Q: What does HSE give for Sc on the Hf site adjacent to Mg on the Hf site (ScHf–MgHf) in polar orthorhombic hafnia (Pca2_1)?
A: The Eb for Fermi level in the middle of the gap (positive = bound) is -0.28 eV and the Eb for Fermi level at the conduction band minimum (positive = bound) is -0.28 eV.